Computed values

- PdNiGeSi in Pmn21: MACE-MPA-0 (machine-learned potential) B_0 138 GPa